First-principles data

bare W(110) surface, reaction Mo(CO)6 → Mo(CO)5* + CO* at a full inhibitor layer of methanethiol (bound by MeSH → CH3S* + ½ H2; 8.1 per nm²), A = 1.48 nm² per cell / optB88-vdW//r²SCAN+rVV10 (remark: not checked against measurements; a higher saddle may lie on the way; other bonds change too; the inhibitors move aside, over an unknown barrier; the top may be a constrained point on the way into the layer) / transition-state energy referenced to the reactants at infinite separation: 2.74 eV / ΔE‡ shift of the TS level by the inhibitor (inhibited − uninhibited, best site on each): 7.24 eV
alpha-quartz SiO2 in P3221, (C_Si + v_Si) complex, spin-1/2 center with charge -3 and roughly C1 symmetry / PBEsol on HSE06 geometries (remark: HSE06, which gave the structure, may spread the hole too far) / spin population summed over all C atoms: 0.00 electrons / spin population summed over all O atoms: 0.97 electrons / spin population summed over all Si atoms: 0.03 electrons
In2O3 in the amorphous phase, In atom (neighbours O at 2.04, 2.06, 2.12, 2.19 and 2.43 Å; nearest metal In at 3.13 Å; 2.64 Å from the defect) at an O vacancy (charge +2; the missing O was bonded to 4 In; nearest metals In at 2.5 Å, In at 2.6 Å, In at 2.6 Å, In at 2.8 Å and In at 3.3 Å) / HSE06 on r²SCAN geometries (remark: such values missed their lab check, which had only other elements; a learned potential made the glass) / C_Q (e²qQ/h) of ¹¹⁵In: -338 MHz / asymmetry parameter of the nuclear quadrupole interaction: 0.75
the gas-phase dissociative ionization e⁻ + Mg(NMe2)2 → Mg(NMe2)⁺ + NMe2 + 2 e⁻ / r²SCAN-D4//ωB97X-D3(BJ) (remark: not checked against measurements; a ground state's spin is unsure) / thermodynamic energy threshold E_thr at 0 K: 9.27 eV
Ta(NH3)Br3 on N-terminated ε-TaN(10-11) / rev-vdW-DF2 (remark: some starts fell apart, so it may be short-lived) / q_ads (Bader): -0.14 e / work function change upon adsorption at one adsorbate per 1.12 nm²: -0.95 eV / highest adsorbate normal-mode frequency (harmonic approximation): 3435 1/cm
gaseous In(dmp), name: (3-dimethylaminopropyl)indium / ωB97M-V without VV10//ωB97X-D3(BJ) (remark: not checked against measurements) / static electronic polarizability (α_xx + α_yy + α_zz)/3: 18.6 Å³
gas-phase dissociative ionization e⁻ + ZrCp(NH2)2 → ZrCp(NH2)⁺ + NH2 + 2 e⁻ / B2GP-PLYP-D3(BJ)//ωB97X-D3(BJ) (remark: not checked against measurements) / thermodynamic energy threshold E_thr at 0 K: 10.09 eV
gaseous Ti(NEt2)2, name: bis(diethylamido)titanium / PBE0-D3(BJ)//ωB97X-D3(BJ) (remark: not checked against measurements) / IP_vert: 5.63 eV / IE_ad (rearranged cation structure): 5.16 eV / vertical electron affinity (VEA): 0.13 eV / adiabatic EA: 0.18 eV / vertical photodetachment energy of the anion: 0.22 eV
aqueous reaction Si(NH2)3-N(SiH3)2 + HF + CH3COOH (Si–N cleavage, silicon nitride cluster model), 3 more waters included explicitly, 1 mol dm⁻³ etchant with its components already associated, proceeds associatively / ωB97M-V/C-PCM//B3LYP-D4 (remark: this method missed its lab check) / ΔG(INT4) vs. separated reactants (adduct, 25 °C): -55.7 kJ mol⁻¹ / ΔG‡ of TS5 measured from the separated reactants (H-transfer step, 25 °C): -29.5 kJ mol⁻¹ / G_rel of the 5th intermediate (adduct, T = 25 °C, referenced to separated reactants): -35.8 kJ mol⁻¹ / Gibbs energy ΔG of transition state 6 (silicon–nitrogen bond cleavage) at 25 °C referenced to the reactants at infinite separation: -19.4 kJ mol⁻¹ / G_rel of the product complex (25 °C, reference: infinitely separated reactants): -99.8 kJ mol⁻¹
gaseous FeBr(CO)3⁻, anion of: bromotricarbonyliron / ωB97M-V//ωB97X-D3(BJ) / lowest-energy spin multiplicity: 3
SiGe (space group F-43m) doped with 2.2×10²⁰ cm⁻³ Al occupying 0.926% of the Si sublattice, ordered alloy, neutral dopants in a periodic supercell, undoped r2SCAN lattice parameters, without SOC / LAK on r²SCAN geometries (remark: not checked against measurements) / CBM-referenced L-valley energy of the dopant-free host: 0.450 eV / dopant-induced change in the L-valley offset from the conduction band edge: 0.004 eV
a-InGaZnO (In:Ga:Zn = 1:3:2), O atom (neighbours Ga at 1.84 Å (which has 4 O), Ga at 1.88 Å (3 O), Zn at 2.00 Å (4 O); 2.92 Å from the defect) at an O vacancy (charge +1; the missing O was bonded to 2 Ga and 2 Zn; nearest metals Zn at 1.6 Å, Ga at 1.8 Å, Ga at 2.3 Å, Zn at 2.4 Å and Ga at 3.4 Å) / HSE06 on r²SCAN geometries (remark: not checked against measurements; a learned potential made the glass; this form is never the stable one in HSE06) / A_iso(¹⁷O): -57.5 MHz / principal ¹⁷O hyperfine coupling constant of smallest magnitude: -46.7 MHz / ¹⁷O hyperfine principal value (intermediate in magnitude): -47.2 MHz / largest-magnitude principal component of the oxygen-17 hyperfine interaction: -78.7 MHz